DFT results

1. cubic Y2O3 (Ia-3), Zr on Y's site, charge 0, spin 1/2, on the Y site with 6 O at a mean 2.28 Å, about C3 symmetry, nucleus: O with 1 Zr at 2.25 Å and 3 Y at 2.29 to 2.33 Å, 2.25 Å from the atom with the most spin, mean of 3 alike: r²SCAN on HSE06 geometries oxygen-17 quadrupole coupling constant (QCC) -1.10 MHz, Voronoi atomic spin population ρ 0.016 electrons
2. HfO2 (Pca21), Zr on Hf's site next to interstitial O, charge +1, spin 1/2, about C1 symmetry, nucleus: O with 3 Hf at 2.12 to 2.21 Å and 1 Zr at 2.30 Å, 2.55 Å from the atom with the most spin: r²SCAN on HSE06 geometries (remark: this charge is never the stable one; the electron may be partly the host's own) oxygen-17 quadrupole coupling constant (QCC) -1.19 MHz, Voronoi atomic spin population ρ 0.018 electrons
3. monoclinic ZrO2, F–N defect pair (F_O–N_O), charge -1, spin 1/2, on the O site with 4 Zr at a mean 2.21 Å and the O site with 3 Zr at a mean 2.09 Å, about C1 symmetry, nucleus: O with 4 Zr at 2.14 to 2.30 Å, 2.14 Å from the atom with the most spin: r²SCAN on HSE06 geometries oxygen-17 quadrupole coupling constant (QCC) 0.29 MHz, Voronoi atomic spin population ρ 0.070 electrons
4. beta-Ga2O3, Li–Ti defect pair (Li_Ga–Ti_Ga), charge 0, spin 1/2, on the Ga site with 4 O at a mean 1.84 Å and the Ga site with 6 O at a mean 2.00 Å, about C1 symmetry, nucleus: O with 3 Ga at 1.85 to 2.00 Å, 2.51 Å from the atom with the most spin: r²SCAN on HSE06 geometries oxygen-17 quadrupole coupling constant (QCC) 2.74 MHz, Voronoi atomic spin population ρ 0.161 electrons